Computed values

hybrid DFT (HSE06) predicts that a (100) film of CaPt2Ga2 (about 8 Å thick (on the ordered crystal's own axes), with Sr for the outermost Ca) has an electron work function of 3.55 eV.
DFT (LDA) predicts that the (110) surface of tetragonal Mg3Au2In (space group P4/mmm) (d_slab = 9.4 Å) has a N(E) within ~0.2 eV of E_F of 0.365 states/eV per atom.
SevenNet-l3i5 (machine-learned potential) gives tetragonal MnFe4PtNi4 (space group P4mm) (remark: doubtful: it relaxed to a cell whose proportions differ from the given one's by over 8%) a formation enthalpy of -0.08 eV per atom.
r²SCAN+rVV10 gives a two-dimensional crystal of β-InSe (space group P63/mmc) (layer count 2) a cleaving energy of 0.24 J m-2.
vdW-DF3-opt1 gives the (110) surface of tetragonal NiAu3 (space group P4/mmm) (d_slab = 10.2 Å) (remark: doubtful: it includes the strain energy of another functional's geometry) a γ_surf of 1.48 J m-2.
DFT (r2SCAN) predicts that the (11-20) surface of hexagonal RuCu (space group P-6m2) (d_slab = 7.8 Å) has an electron work function of 4.48 eV.
MS1 gives the neutral V_Ir defect in tetragonal ZrTiFe2Ir2Al2 (space group P-4m2) (supercell size: 32 atoms, reference: pure elements) (remark: doubtful: it includes the strain energy of another functional's geometry) an E_f of 4.23 eV.
DFT-PBEsol gives the neutral Cu_Si defect in tetragonal Cu2SiSe4 (space group I-42m) (supercell size: 35 atoms, reference: pure elements) an E_f of 1.86 eV.